Computed values

r²SCAN+rVV10 run on BaIrSb (P213) finished: electron occupation of the 5p subshell per antimony atom = 3.8, centroid of the occupied Sb 5p PDOS (EF = 0) = -3.37 eV